At the r2SCAN+rVV10 with HSE06 band edges level, cubic InAs(110) on top of cubic GaP(110) shows a valence offset (film less substrate) of 0.293 eV and a conduction offset (film less substrate) of -1.63 eV.